## reaction Ta((CH3)3CN)* → Ta* + (CH3)3CN* on Al-terminated Al3Ta(110) precovered with 17.2 Al per nm², 1.4 nm² cell
optB88-vdW//rev-vdW-DF2 results
remark: the same calculation in rev-vdW-DF2 missed its lab check on clean surfaces' barriers; the surface itself rearranges; the layer rearranges into a higher form than its reference, and a lower one may exist; an adsorbed state may be short-lived; the barrier may be far too high, as the path may not begin at the reactant's lowest pose; a lower path, on which other bonds change too, may exist; only an estimate, as no saddle converged
intrinsic activation energy of the surface step, from the adsorbed reactant: 2.63 eV

## a 2-atom Mn cluster on bare tetragonal W2N(001), of the β-Mo2N type, lowest form found, including any reaction with the surface
DFT (PBEsol) results
remark: the same calculation in r2SCAN+rVV10 missed its lab check; it reacts with the surface, and a lower structure may well be missing; its magnetic state differs between methods; the surface is metastable, as it has a lower form
binding energy per atom relative to isolated adatoms (positive = bound): -0.04 eV
E_b = (E_slab + n E_atom − E_cluster/slab)/n: 4.46 eV

## one adsorbed W atom on a (0001)-oriented Ti substrate compressed by 3% along both in-plane directions
RPBE results
remark: the same calculation in r2SCAN+rVV10 missed its lab check on metal adatoms; functionals disagree on its spin; the clean slab's structure differs between functionals
adatom adsorption energy, E_ads = E(slab+atom) − E(slab) − E(atom): -5.530 eV

## nickel disilicide in Fm-3m, cubic, Bi at the Si position
r2SCAN meta-GGA results
net Bader charge of bismuth: 0.33 e
local magnetic moment on Bi: 0 μB
defect relaxation volume: 19.2 Å^3
shortest Bi-Ni interatomic distance: 2.53 Å
shortest Bi-Si interatomic distance: 2.83 Å

## zirconium carbide in Fm-3m, cubic, W interstitial defect
r2SCAN meta-GGA results
remark: not checked against measurements
heat of solution of W from bulk tungsten: 8.52 eV

## SiH/Ir(100), 1.19 nm² cell
r2SCAN+rVV10//rev-vdW-DF2 results
mean formation energy per adsorbate at 10.9 per nm², against SiH4(g) and H2(g): -2.68 eV
mean formation energy per adsorbate at 11.8 per nm², against SiH4(g) and H2(g): -2.54 eV
mean formation energy per adsorbate at 13.4 per nm², against SiH4(g) and H2(g): -2.24 eV

## β-silicon carbide, Ag at the Si position, 3C polytype, charge +1, spin 1, about C3v symmetry, nucleus: C with 4 Si at 1.88 to 1.89 Å, 2.91 Å from the atom with the most spin, mean of 6 alike
r2SCAN on HSE06 geometries results
remark: in a test radical the isotropic part was over 25% off the all-electron value
¹³C Fermi contact term a: 8.34 MHz
anisotropic ¹³C HFC A_aniso (A∥ = A_iso + 2A_aniso): 2.40 MHz

## α-cristobalite SiO2(101) with 4.9 single silanols per nm², band of the O-C stretch of CH3 bonded to O (2 modes per cell) at the reacting site after the step O-H* + SiPh(OMe)3 → O-SiPh(OMe)2* + MeOH, 1.6 nm² cell
rev-vdW-DF2 results
remark: such values missed their lab check in r2SCAN+rVV10; the product may have lower forms
mean harmonic wavenumber weighted by IR intensity: 1055 cm⁻¹

## HZO in Pc, monoclinic, complex of C at the O position and N at the O position, polar orthorhombic phase, Hf and Zr in alternate (001) planes, charge 0, spin 1/2, on the O site with 2 Hf and 2 Zr at a mean 2.19 Å and the O site with 2 Hf and 2 Zr at a mean 2.19 Å, about C1 symmetry, nucleus: Zr with 6 O at 2.01 to 2.77 Å, 1 N at 2.17 Å and 1 C at 2.20 Å, 2.2 Å from the atom with the most spin
r2SCAN on HSE06 geometries results
quadrupole interaction constant eQV_zz/h for zirconium-91: 64.6 MHz
net spin within the atom's Voronoi cell: 0.005 electrons

## hafnium nitride in Fm-3m, cubic, Os at the Hf position, rich limits set by the pure elements or spontaneous vacancies, ignoring other compounds
RPBE on r2SCAN geometries results
remark: not checked against measurements
solution energy of Os under Hf-rich conditions, relative to bulk Os: 4.78 eV
solution energy of Os under N-rich conditions, relative to bulk Os: 4.02 eV

## product-side complex in the gas-phase protolytic ligand exchange Hf(CH3O)4 + CH3SH → Hf(CH3O)3(CH3S) + CH3OH, singlet
PW6B95-D3(BJ)//ωB97X-D3(BJ) results
remark: not checked against measurements
enthalpy at 298 K with respect to the infinitely separated reactants: -7.8 kJ mol⁻¹

## wurtzite gallium nitride in P63mc, hexagonal, complex of F at the N position and Fe at the Ga position, in its lowest form at each charge
HSE06 hybrid DFT results
remark: not checked against measurements
shift of the defect formation energy on -1.5% hydrostatic volume change, q = +2, Fermi level pinned at the valence band maximum: 136 meV
shift of the defect formation energy on +1.5% hydrostatic volume change, q = +2, Fermi level pinned at the valence band maximum: -136 meV
formation energy at -2% (001) biaxial strain relative to the unstrained crystal, charge state +2, Fermi level at the valence band maximum: 410 meV
formation energy at +2% (001) biaxial strain relative to the unstrained crystal, charge state +2, Fermi level at the valence band maximum: -169 meV
formation enthalpy change of the defect in charge state +2 with uniaxial loading along [100] to -1% strain, preferred orientation, Fermi energy at the valence-band edge: 140 meV
formation enthalpy change of the defect in charge state +2 with uniaxial loading along [100] to +1% strain, preferred orientation, Fermi energy at the valence-band edge: -4 meV

## wurtzite aluminum nitride in P63mc, hexagonal, complex of B at the Al position and Ge at the Al position, charge -1, Cs symmetry, local vibrational mode: the only one, mainly a stretch of N-B
HSE06 at r2SCAN's lattice results
harmonic vibrational frequency: 1358 cm⁻¹

## a bilayer of ZrSSe (Se-Zr-S from the bottom) on SnSe2 in AbC AcB stacking, sites lettered from the bottom, anions in capitals, strained to a common lattice
HSE06-D3(BJ) on r2SCAN+rVV10 geometries results
remark: not checked against measurements
Δφ (electrostatic potential in vacuum, above minus below): 117.9 mV

## monoclinic ZrO2 in P21/c, Sn on Zr's site, net spin 1 μB at charge -1 and 0 μB at charge -2
HSE06 hybrid DFT results
remark: one charge is never the lowest (negative U); the host also self-traps holes; such values missed their lab check
luminescence band width at 0 K for capture of a hole by the defect with charge -2: 0.58 eV

## Si0.5Ge0.5(100)-(2×1), with one Cl on each dimer atom, etch step (*Ge)GeCl3 + HCl(g) → *GeH + GeCl4(g) (HCl breaking the last Ge-Ge back bond; once the site has reacted with 2 Cl2), at the Ge that starts bonded to Cl at 2.17, Cl at 2.17, Cl at 2.18 and Ge at 2.57 Å, whose 2.57 Å bond breaks, 1.22 nm² cell
r2SCAN+rVV10 results
remark: includes the strain of a crowded layer; its k-points omit Γ, so the gap may be too wide; may include the relief of strain in an etched pit; one random arrangement of the alloy
calculated gap between the highest occupied and lowest unoccupied levels of the thin slab, surface states included, after the step and loss of any gaseous product: 1.64 eV

## a-In–Ga–Zn–O with cation ratio In:Ga:Zn = 1:3:2, O atom (bonded to 1 In, 2 Ga and 1 Zn at 1.83 to 2.33 Å), defect-free, quenched sample 8
r2SCAN with semicore states results
remark: such values missed their lab check; a learned potential made the glass
nuclear quadrupole coupling constant C_Q of ¹⁷O: 2.12 MHz

## SiO2 on Si0.75Ge0.25(110) strained to Si, Si dangling bond (backed by three Si, a centre of the Pb family) with added O near the interface, 0.8 Å into the Si0.75Ge0.25 from interface 2
HSE06 hybrid DFT results
remark: one site in one model; shallow levels aren't counted; a lower structure may be missing; the passivant also bonds to other atoms; the defect moves or rebonds away from this site
q(E_F = E_VBM), Si0.75Ge0.25: 1 e
favored charge state under n-type-limit conditions, E_F = E_C of Si0.75Ge0.25: 0.00 e

## amorphous-phase Ga2O3, O atom (bonded to 3 Ga; 3.64 Å from the defect) at interstitial H (charge +1; as a hydroxyl; nearest metals Ga at 2.4 Å, Ga at 2.4 Å, Ga at 2.8 Å, Ga at 3.0 Å and Ga at 3.3 Å)
r2SCAN meta-GGA results
remark: such values missed their lab check; a learned potential made the glass
nuclear quadrupole coupling constant C_Q of ¹⁷O: 6.76 MHz
electric-field-gradient (EFG) asymmetry η: 0.34

## W in Im-3m, randomly placed Ta atoms on W sites, 25.0 per 100 lattice sites
DFT (PBEsol) results
electronic density of states at the Fermi energy, N(E_F): 0.36 states/(eV atom)

## interstitial W in amorphous HfO2, charge +2, Fermi level at mid-gap, mean over cells' lowest sites
PBEsol on r2SCAN geometries results
remark: not checked against measurements; a learned potential made the glass; this method may prefer other sites
insertion energy relative to bulk W: 2.44 eV
incorporation energy relative to an isolated W atom: -6.70 eV

## gaseous HfCpBr3, name: tribromo(cyclopentadienyl)hafnium
G0W0@ωB97X-D3(BJ)//ωB97X-D3(BJ) results
remark: not checked against measurements
BE of occupied level 7 (levels counted from the highest, degeneracies grouped): 12.1 eV
BE of occupied level 8 (levels counted from the highest, degeneracies grouped): 14.1 eV
BE of occupied level 9 (levels counted from the highest, degeneracies grouped): 14.6 eV
BE of occupied level 10 (levels counted from the highest, degeneracies grouped): 14.8 eV
BE of occupied level 11 (levels counted from the highest, degeneracies grouped): 18.5 eV
BE of occupied level 12 (levels counted from the highest, degeneracies grouped): 19.0 eV

## CdTe (space group F-43m) doped with 2.3×10²⁰ cm⁻³ P occupying 1.56% of the Te sublattice, periodic array of neutral dopants, at the undoped r2SCAN+rVV10 lattice, no spin-orbit coupling
r2SCAN meta-GGA results
remark: the same calculation in HSE06 missed its lab check
shift of the absorption edge to higher energy: 0.135 eV
optical m* for p-type carriers: 0.622 m0
unscreened plasma energy ħω_p: 0.708 eV

## nickel in Fm-3m, cubic, A-step kink (close-packed edge, square microfacet) on (111) terraces, unreconstructed, from the vicinal (659) surface with kinks 8.6 Å apart and terraces 8.1 Å wide, mean over the Ni atoms with 10 neighbours within 2.94 Å
DFT (PBEsol) results
outward displacement from the bulk position normal to the vicinal surface: 0.05 Å
mean bond strain with respect to the bulk crystal: 0.0 %
centre of the occupied d band (ε_d − E_F): -1.88 eV
atomic magnetic moment: 0.66 μB